Simulation summary

Compound	Symmetry	System	Functional	Remark	Result
rhombohedral Ni$_{2}$CuGe$_{4}$	R$\bar{3}$m	-	r2SCAN	-	density of states within about 0.2 eV of the Fermi level 0.336 states/eV per atom
(110)-oriented tetragonal ordered MgIn$_{0.8}$Al$_{0.2}$ surface	P4/mmm	9.0 Å thick layer	r2SCAN	-	density of states within about 0.2 eV of the Fermi level 0.394 states/eV per atom
PbS$_{2}$	-	film with its surfaces parallel to the (010) planes, ≈10 Å thick, Pb → Mn substitution at the outermost Pb sites	PBEsol	-	density of states within about 0.2 eV of the Fermi level 0.215 states/eV per atom; largest spin moment on one atom 4.238 μB
tetragonal Ti$_{2}$MoFe	P4/mmm	-	r2SCAN	-	density of states within about 0.2 eV of the Fermi level 0.777 states/eV per atom; mean Fermi velocity 4.577 10⁵ m/s; shear modulus (Hill average) 65.73 GPa; Young's modulus (Hill average) 176.8 GPa; elastic constant C11 292.6 GPa; elastic constant C12 159.6 GPa
(100)-oriented orthorhombic Mg$_{2}$PtPd$_{3}$ surface	Cmmm	4.0 Å thick layer	PBEsol	doubtful	density of states within about 0.2 eV of the Fermi level 0.694 states/eV per atom
orthorhombic LaFeSi$_{2}$	Cmcm	-	HSE06	-	density of states within about 0.2 eV of the Fermi level 0.348 states/eV per atom
MgYPt4Al2	-	(11-20) film, about 9 Å thick (on the ordered crystal's own axes), with Zn for the outermost Mg	r2SCAN	-	density of states within about 0.2 eV of the Fermi level 0.413 states/eV per atom
(110)-oriented tetragonal Fe$_{5}$WSi$_{4}$ surface	P4/mmm	3.8 Å thick layer	r2SCAN	-	density of states within about 0.2 eV of the Fermi level 0.802 states/eV per atom; spin polarisation near the Fermi level -47.06 %; largest spin moment on one atom 2.452 μB